HSE run on hafnium cobalt silicide HfCoSi (space group Pnma), (001) slab, d_slab = 10.5 Å (remark: doubtful: it includes the strain energy of another functional's geometry) finished: surface energy σ = 2.93 J/m2
HSE run on Ag5Al6 (space group C2/m), (100) surface, 9.3 Å film (remark: doubtful: it includes the strain energy of another functional's geometry) finished: surface energy σ = 0.82 J/m2
SevenNet-0 (machine-learned potential) run on MgLaCu2 (space group P63/mmc), (10-10) surface, 11.9 Å film finished: surface energy σ = 1.01 J/m2
HSE12s+SOC run on niobium silicide NbSi (space group P213), (001) slab, d_slab = 10.0 Å (remark: doubtful: it includes the strain energy of another functional's geometry) finished: surface energy σ = 2.15 J/m2
HSE run on hafnium palladium phosphide Hf2PdP2 (space group P63/mmc), (10-10) slab, d_slab = 13.5 Å (remark: doubtful: it includes the strain energy of another functional's geometry) finished: surface energy σ = 2.04 J/m2
AM05 run on molybdenum germanide MoGe2 (space group P6222), (11-20) slab, d_slab = 8.8 Å (remark: doubtful: it includes the strain energy of another functional's geometry) finished: surface energy σ = 1.59 J/m2
r²SCAN+SOC run on beta-ThSi2, (11-20) slab, d_slab = 12.3 Å finished: surface energy σ = 0.97 J/m2
r²SCAN+rVV10 run on indium aluminum nitride In3AlN4 (space group R-3m), (11-20) slab, d_slab = 4.8 Å finished: surface energy σ = 2.27 J/m2
r²SCAN run on Cs-Pd-Bi compound Cs2PdBi2 (space group Cmcm), (010) slab, d_slab = 7.6 Å finished: surface energy σ = 0.15 J/m2
r²SCAN run on Hg3ZrSe2Br6 (space group P21/c), (001) slab, d_slab = 13.5 Å finished: surface energy σ = 0.26 J/m2
MACE-MPA-0 (machine-learned potential) run on magnesium hafnium oxide MgHf2O5 (space group Cmcm), (001) slab, d_slab = 10.4 Å finished: surface energy σ = 1.63 J/m2
r²SCAN run on Cs2IrFCl5 (space group I4mm), (100) slab, d_slab = 7.1 Å finished: surface energy σ = 0.11 J/m2
MACE-MPA-0 (machine-learned potential) run on Hf2Ni2Sn (space group P42/mnm), (101) surface, 9.7 Å film finished: surface energy σ = 1.49 J/m2
MS1 run on barium iodide BaI4 (space group P-1), (100) slab, d_slab = 5.7 Å (remark: doubtful: it includes the strain energy of another functional's geometry) finished: surface energy σ = 0.10 J/m2
GGA-PBEsol run on V7Rh (space group I4/mmm), (100) surface, 4.2 Å film finished: surface energy σ = 2.89 J/m2
GGA-PBEsol run on yttrium telluride YTe2 (space group P4/nmm), (100) slab, d_slab = 11.0 Å finished: surface energy σ = 0.55 J/m2
r²SCAN run on fcc Pd, (111) slab, d_slab = 4.5 Å finished: surface energy σ = 1.54 J/m2 [experimental value: Pd (fcc, Fm-3m): mean surface energy = 2.1 J/m²]
HISS run on strontium magnesium antimonide Sr2MgSb2 (space group Cmc21), (100) slab, d_slab = 4.7 Å (remark: doubtful: it includes the strain energy of another functional's geometry) finished: surface energy σ = 0.70 J/m2
HISS run on BaSbAs (space group P21/m), (010) slab, d_slab = 8.5 Å (remark: doubtful: it includes the strain energy of another functional's geometry) finished: surface energy σ = 0.36 J/m2
r²SCAN run on Y-In-Sn compound YInSn (space group P3m1), (11-20) slab, d_slab = 9.1 Å finished: surface energy σ = 0.58 J/m2
r²SCAN run on gold nickel antimonide AuNiSb (space group F-43m), (110) slab, d_slab = 6.4 Å finished: surface energy σ = 0.93 J/m2
PET-OMat-S (machine-learned potential) run on Sc-Mn-Al compound ScMn2Al5 (space group I4/mmm), (100) slab, d_slab = 5.9 Å finished: surface energy σ = 1.56 J/m2
DFT-LDA run on Rh2InP (space group Pmmn), (100) surface, 3.5 Å film (remark: doubtful: it includes the strain energy of another functional's geometry) finished: surface energy σ = 1.51 J/m2
HSE run on Na2BaSiSe4 (space group I-42m), (100) slab, d_slab = 7.4 Å finished: surface energy σ = 0.30 J/m2